DFT results

α-cristobalite SiO₂(101) surface with 4.9 single silanol groups per nm², band of the C-C stretch of CH bonded to two C and Hf (mixed with the bend of CH bonded to two C and Hf; C-C stretch of CH3 bonded to C; the highest in wavenumber of 3 such; 2 modes per cell) at the reacting site after the step O-H* + Hf(MeCp)2Me(OMe) → O-Hf(MeCp)2(OMe)* + CH4, supercell cross-section 1.6 nm² by r2SCAN+rVV10 (remark: the product may have lower forms) -> avg. bond length (stretching bonds) 1.415 angstrom, Cartesian IFC between the bonded atoms in the bond direction 28.6 eV/Å², weight of the assigned motion in the band 44 %